Calculated properties

amorphous In-Ga mixed oxide with a molar In-to-Ga ratio of 1:2, Ga atom (neighbours O at 1.92, 1.96, 1.98, 2.00, 2.00 and 2.05 Å; nearest metal Ga at 2.86 Å; 4.53 Å from the defect) at an O vacancy (charge +1; the missing O was bonded to 2 In and 1 Ga; nearest metals Ga at 1.9 Å, In at 2.1 Å, In at 2.7 Å, Ga at 3.5 Å and Ga at 3.5 Å) / LAK on r²SCAN geometries (remark: a learned potential made the glass; this form is never the stable one in HSE06) / l = 0 component of the spin population in the atom's PAW augmentation sphere: 0.001 electrons / atomic p spin population (PAW sphere): 0.000 electrons / d-orbital spin population in the atom's PAW sphere: 0.000 electrons
reaction MoO(PhEt)* → MoO* + PhEt* on Mo(111), PhEt: ethylbenzene / harmonic transition-state theory on optB88-vdW//rev-vdW-DF2 (remark: the same calculation in rev-vdW-DF2 missed its lab check on barriers) / log10 of the forward rate constant in s⁻¹ at 200 °C: 5.8 / log10 of the forward rate constant in s⁻¹ at 300 °C: 7.1 / log10 of the forward rate constant in s⁻¹ at 400 °C: 8.0 / log10(k_rev/s⁻¹) at 300 °C, per site at unit coverages: 8.8
the gas-phase dissociation WF5(OiPr) → WF4(OiPr) + F / r²SCAN-D4//ωB97X-D3(BJ) (remark: not checked against measurements) / 0 K bond dissociation energy: 5.32 eV
gas-phase dissociative electron attachment e⁻ + Co(tBu-dad) → Co + tBu-dad⁻, tBu-dad: 1,4-di-tert-butyl-1,4-diazabutadiene / r²SCAN-D4//ωB97X-D3(BJ) (remark: not checked against measurements; a ground state's spin is unsure) / 0 K thermochemical threshold energy: 1.92 eV
SiH3SiH on Si-terminated TaSi2(10-12) / rev-vdW-DF2 / net QTAIM charge on the adsorbate: -0.68 e / adsorption-induced work function change at a coverage of one adsorbate per 1.53 nm²: -0.25 eV / highest harmonic wavenumber of the adsorbate: 2133 cm-1
solid Mo(C5H4tBu)2H2, molecular crystal, space group P-1, 2 formula units per primitive cell / rev-vdW-DF2 / average Mo–C bond length: 2.299 Å / minimum intermolecular H–H distance: 2.05 Å / closest approach of carbon and hydrogen atoms in different molecules: 2.79 Å / minimum intermolecular C–C distance: 3.47 Å / closest approach of molybdenum and carbon atoms in different molecules: 4.25 Å
bare Ru(0001) slab, reaction Hf(NMe2)4 → C8H23HfN4* + H* (by C-H scission; Hf(NMe2)4 = tetrakis(dimethylamido)hafnium) at a full inhibitor layer of butylamine (bound by BuNH2 → C4H10N* + ½ H2; 2.5 per nm²), less one molecule per cell,, 1.57 nm² cell / r²SCAN+rVV10 (remark: not checked against measurements) / E_TS − E(separated reactants): -1.51 eV / ΔE‡ (from the adsorbed state): 0.39 eV / transition-state energy difference between the inhibited and uninhibited surfaces (inhibited − uninhibited, each at its best site): 2.07 eV / adsorbed-product state energy with respect to the isolated reactants: -2.52 eV
lithium- and tantalum-codoped wurtzite AlN, with 16.7% and 16.7% of cation sites occupied, respectively, stress-free, one quasi-random Al32Li8Ta8N48 cell / DFT-HSE06 (remark: this method missed its lab check) / calculated band gap (counting any defect levels): 1.8 eV